* clean (111) surface of copper, surface Cu atom (bonded to 9 Cu, and to I of the adsorbate; level with the adsorbate-free surface's top heavy atom; one of 11 alike) beside reacted GeI4 (split into GeI (on Cu) and 3 × I (on Cu)), coverage 1.14 per nm²: r²SCAN ΔSCF on r²SCAN+rVV10 geometries (remark: its lab check passed, but had no case like this; other products may be lower) Cu 2p3/2 binding energy (referenced to the Fermi level, calibrated to one measured line) 932.72 eV, Cu 2p3/2 BE shift from the substrate signal -0.08 eV, ΔBE_initial(Cu 2p3/2) vs. substrate peak -0.26 eV, final-state contribution to the Cu 2p3/2 core-level shift relative to the substrate peak 0.18 eV
* bare Cu2O(111), surface Cu atom (bonded to O, and to Cl of the adsorbate; 0.7 Å below the adsorbate-free surface's top heavy atom; one of 3 alike) beside the adsorbed product of the step HfCl4 → HfCl3* + Cl*, coverage 0.81 per nm²: PBEsol ΔSCF on r²SCAN+rVV10 geometries (remark: its lab check passed, but had no case like this; another termination may be more stable; the surface is metastable, as it has a lower form; its calibration, in a metal, may not carry over; the product may have lower forms; less sure, as electrons probably drifted into a level that the hole pulls down; less sure for a transition metal in a compound) Cu 2p3/2 XPS binding energy referred to the vacuum level of the surface before adsorption and calibrated to a single measured peak 937.33 eV